Calculated properties

At the r²SCAN+rVV10 level, I4/mcm titanium diantimonide (101) on a P63/mmc cobalt(0001) substrate shows a work of separation (WoS) of 2.74 J m⁻², a shortest interfacial contact distance of 2.38 Å and a contact potential Vc of -0.687 eV.
At the r²SCAN+rVV10 level, C2/c Ba2ZnO3(001) on a Pm-3m strontium titanate (100) substrate shows a work of separation (WoS) of 2.40 J m⁻², a shortest interfacial contact distance of 1.84 Å and an interface dipole of -2.35 eV.
According to r²SCAN+rVV10, C2/m Nb2Se(001) on Pca21 HfO2(110) (remark: this method failed a lab check: work of separation) has a work of separation (WoS) of 1.30 J m⁻².
At the r²SCAN+rVV10 level, Pnma antimony selenide (101) on a P63/mmc manganese telluride (10-10) substrate shows a work of separation (WoS) of 0.176 J m⁻², a shortest interfacial contact distance of 3.46 Å and an interface dipole of -0.0593 eV.
At the r²SCAN+rVV10 level, lithium oxide (111) with a zirconium(0001) overlayer (remark: this method failed a lab check: a work of adhesion's change between two substrates) shows an interfacial cleavage energy of 0.810 J m⁻², an adhesion energy Wad (capped at twice the metal's surface energy) of 0.808 J m⁻² and a contact angle θ of 126 °.
According to r²SCAN+rVV10, Pmmn Cu3Al(021) on a P63/m Ba4Ta2O9(0001) substrate (remark: this method failed a lab check: work of separation) has a work of separation (WoS) of 0.318 J m⁻².
At the r²SCAN+rVV10 level, P63mc cadmium selenide (11-20) on a P21/c tantalum oxynitride (100) substrate shows a work of separation (WoS) of 0.815 J m⁻², a shortest interfacial contact distance of 2.25 Å and an interface dipole of -0.426 eV.
According to r²SCAN+rVV10, I-43d Sc4C3(100) on an I41/a zirconium germanate (001) substrate has a work of separation (WoS) of 2.19 J m⁻², a shortest interfacial contact distance of 1.87 Å and an interface dipole of -1.57 eV.
According to r²SCAN+rVV10, P21/c Ba3As14(010) on a Cmc21 barium magnesium fluoride (010) substrate, lattice match 2 has a work of separation (WoS) of 0.239 J m⁻², a shortest interfacial contact distance of 2.80 Å and an interface dipole of 1.20 eV.
According to r²SCAN+rVV10, P-43m Cu3NbS4(100) on Amm2 BaTiO3(100) has a work of separation (WoS) of 0.865 J m⁻², a shortest interfacial contact distance of 1.98 Å and an interface dipole of 1.21 eV.
At the r²SCAN+rVV10 level, Fm-3m Co(100) on I41/amd YSi2(001) shows a work of separation (WoS) of 3.35 J m⁻², a shortest interfacial contact distance of 2.19 Å and a contact potential Vc of -0.0599 eV.
According to r²SCAN+rVV10, F-43m ScPdSb(100) on Pm-3m BaSnO3(100) has a work of separation (WoS) of 2.10 J m⁻², a shortest interfacial contact distance of 1.97 Å and an interface dipole of 0.168 eV.
According to r²SCAN+rVV10, Ca(111) on Mo-ended MoC(0001) (tungsten carbide structure) has an interfacial cleavage energy of 2.06 J m⁻², an adhesion energy Wad (capped at twice the metal's surface energy) of 1.12 J m⁻², a contact angle θ of 0 ° and a vertical distance across the interface of 2.80 Å.
According to r²SCAN+rVV10, I4/mmm La2O2Te(101) on P63/mmc Sc2O2S(0001) has a work of separation (WoS) of 0.592 J m⁻², a shortest interfacial contact distance of 1.94 Å and an interface dipole of -1.14 eV.
At the r²SCAN+rVV10 level, P63/mcm Zr5Ge3(10-10) on a P4/mmm CoPt(001) substrate shows a work of separation (WoS) of 4.78 J m⁻², a shortest interfacial contact distance of 2.76 Å and a contact potential Vc of -1.39 eV.
According to r²SCAN+rVV10, Si-terminated titanium silicon carbide (0001) with a silver(001) overlayer has an interfacial cleavage energy of 2.21 J m⁻², an adhesion energy Wad (capped at twice the metal's surface energy) of 2.21 J m⁻², a contact angle θ of 44.9 ° and a vertical distance across the interface of 1.99 Å.